Computed values

orthorhombic Ni2RhSi6 in Immm, orthorhombic by GGA-PBEsol → theoretical density 5.29 g/cm3, energy relative to competing phases -16 meV/atom, DOS at the Fermi level 0.14 per eV per atom
triclinic Sm3Re2O9 in P-1, triclinic by r²SCAN → theoretical density 8.84 g/cm3, energy relative to competing phases 4 meV/atom
monoclinic BaBeGeO4 in P21/c, monoclinic by r²SCAN → theoretical density 4.91 g/cm3, energy relative to competing phases 6 meV/atom, cohesive energy 5.61 eV per atom
tetragonal Th2HfC2Se2 in I41/acd, tetragonal by r²SCAN → theoretical density 9.37 g/cm3, energy relative to competing phases 138 meV/atom, cohesive energy 6.78 eV per atom, DOS at the Fermi level 0.02 per eV per atom
(CO2)(TeF6) in R-3 by r2SCAN+rVV10 → theoretical density 3.26 g/cm3, energy relative to competing phases 15 meV/atom, cohesive energy 4.07 eV per atom
rhombohedral CoNi2 in R-3m, rhombohedral by r²SCAN → theoretical density 9.21 g/cm3, energy relative to competing phases 27 meV/atom, cohesive energy 4.67 eV per atom, DOS at the Fermi level 0.93 per eV per atom
tetragonal Na2CdSnTe4 in I-4, tetragonal by r2SCAN+rVV10 → theoretical density 4.41 g/cm3, energy relative to competing phases 38 meV/atom, cohesive energy 2.74 eV per atom
orthorhombic Sb(BF4)F4 in Cmcm, orthorhombic by r2SCAN+rVV10 → theoretical density 3.69 g/cm3, energy relative to competing phases 37 meV/atom, cohesive energy 4.25 eV per atom